hybrid DFT (HSE06) run on a-InGaZnO (In:Ga:Zn = 3:1:1) with one O atom replaced by N, fourfold oxygen site, bonds of 1.96, 2.06 and 2.14 Å to Zn and 2.08 Å to In before defect formation (remark: a learned potential made the glass; not checked against measurements, and a related check on crystals missed; the RPA puts such levels lower in energy; one site in one model) finished: (+/−) charge transition level below the CBM = 0.28 eV